First-principles data

crystal; symmetry; case; theory; remark; result
Sn3PbI8; P-3m1; -; PBE+D3(BJ); -; electron effective mass m* 0.31 m0
NaSbSeTe; Pmn2_1; -; PBE+D3(BJ); -; cell volume per atom 28 Å^3/atom
ReSSe; R3m; -; LDA+SOC; -; "DOS near E_F (about ±0.2 eV) 0.689 states/eV per atom; avg. Fermi velocity v_F 3.401 10⁵ m/s"
GeSiO4; Cmmm; (100) surface, 9.2 Å film; DFT (PBE); -; ionisation energy 7.8 eV
hcp iridium; P6_3/mmc; -; DFT (r2SCAN); -; "DOS near E_F (about ±0.2 eV) 1.177 states/eV per atom; avg. Fermi velocity v_F 5.316 10⁵ m/s"
TaAl; -; (110) film, roughly 12 Å in thickness, a {100} face of the cubic parent, outermost aluminum substituted with silicon; DFT (PBEsol); -; DOS near E_F (about ±0.2 eV) 0.559 states/eV per atom
MoWS4; P-6m2; neutral W-on-Mo antisite, 24-atom cell, from the pure elements; DFT-LDA; doubtful: it includes the strain energy of another functional's geometry; defect formation enthalpy ΔH_f 0.2 eV
CuGaSSe(11-20) surface; P3m1; 7.9 Å thick film; DFT (PBE); -; specific surface energy 0.1 J/m^2